Computed values

PdSrSb (space group No. 109) | r2SCAN+rVV10 | first-neighbor distance r(Pd–Sb) 2.62 Å | first-neighbor distance r(Sr–Pd) 3.44 Å
SnAuLi₂ (space group No. 216) | r2SCAN | first-neighbor distance r(Li–Au) 2.81 Å | shortest Li–Li bond length 2.81 Å | first-neighbor distance r(Li–Sn) 2.81 Å
Rb₅Cs₃H₈ (space group No. 166) | r2SCAN+rVV10 | first-neighbor distance r(Rb–H) 2.97 Å | first-neighbor distance r(Cs–H) 3.10 Å
CdCaK₂P₂ (space group No. 72) | r2SCAN+rVV10 | first-neighbor distance r(Cd–P) 2.73 Å | first-neighbor distance r(Ca–P) 2.83 Å | first-neighbor distance r(K–P) 3.29 Å